Crystal & Symmetry & Functional & Remark & Result \\
\hline
rubidium tetrachloroferrate(III) & P21/m & r2SCAN+U+rVV10 & the magnetic order is undecided & largest local moment 3.89 μ_B; volume magnetization μ$_{0M}$ 0.00 T; energetic preference for ferromagnetism over the lowest-lying alternative ordering -0.2 meV per magnetic atom \\
rhodium platinum boride (RhPt$_7$B) & I4mm & DFT-r2SCAN & - & largest local moment 0.57 μ_B; volume magnetization μ$_{0M}$ 0.16 T; absolute value of the spin polarization at E$_F$ 24 %; energetic preference for ferromagnetism over the lowest-lying alternative ordering 16 meV per magnetic atom \\
La$_2$BrCl$_2$ & P$\bar{3}$m1 & HSEsol & - & largest local moment 0.29 μ_B; volume magnetization μ$_{0M}$ 0.00 T \\
nickel oxide (Ni$_8$O$_9$) & Immm & r2SCAN+U & the magnetic order is undecided & largest local moment 1.64 μ_B; volume magnetization μ$_{0M}$ 0.05 T; absolute value of the spin polarization at E$_F$ 45 %; energetic preference for ferromagnetism over the lowest-lying alternative ordering -23.6 meV per magnetic atom \\
Th-Pb compound ThPb & P2$_1$3 & DFT-r2SCAN & - & largest local moment 0.20 μ_B; volume magnetization μ$_{0M}$ 0.07 T; absolute value of the spin polarization at E$_F$ 3 %; energetic preference for ferromagnetism over the lowest-lying alternative ordering 9 meV per magnetic atom \\
Co-Pd-Cu compound Co$_2$Pd$_2$Cu & P4$_1$2$_1$2 & DFT-r2SCAN & - & largest local moment 2.08 μ_B; volume magnetization μ$_{0M}$ 0.79 T; absolute value of the spin polarization at E$_F$ 70 %; energetic preference for ferromagnetism over the lowest-lying alternative ordering 115 meV per magnetic atom \\
copper cadmium iron oxide (CuCdFe$_4$O$_8$) & Cm & DFT-r2SCAN & - & largest local moment 3.81 μ_B; volume magnetization μ$_{0M}$ 0.00 T; energetic preference for ferromagnetism over the lowest-lying alternative ordering -140 meV per magnetic atom \\
Rb2FeF4 & I4/mmm & DFT-r2SCAN & - & largest local moment 3.39 μ_B; volume magnetization μ$_{0M}$ 0.00 T; energetic preference for ferromagnetism over the lowest-lying alternative ordering -42 meV per magnetic atom \\